GAM gives Hf<sub>3</sub>WC<sub>4</sub> (Pm-3m) a bulk modulus of 263 GPa.
r2SCAN gives Al<sub>4</sub>NPAs<sub>2</sub> (P-4m2) a frequency of the lowest Γ-point optical mode (negative values denote imaginary frequencies) of 95.22 cm⁻¹, a κ<sub>l</sub>,avg (300 K) of 23.40 W/(m·K), a lattice thermal conductivity κ<sub>⊥</sub> (normal to c) at 300 K of 26.45 W/(m·K), a κ<sub>L</sub> along the c axis at 300 K of 17.31 W/(m·K) and a Tr(κ<sub>L</sub>)/3 at 300 K with zero isotopic mass variance of 23.40 W/(m·K).